DFT results

compound & system & functional & remark & energy from the valence band maximum to the vacuum level (average of both surfaces) [eV] & E_vac − E_CBM averaged over both faces [eV] & calculated electronic band gap (counting any surface states) [eV] \\
\hline
vacuum-separated HfO₂ (111) slab containing 5 cation layers and constructed from the monoclinic structure (space group P21/c) & with 1 × (3 O replaced by 2 N) on each face per 49 Å² cell & r2SCAN+rVV10 & not checked against measurements; the k-mesh can miss a band edge & 6.17 & 2.31 & 3.86 \\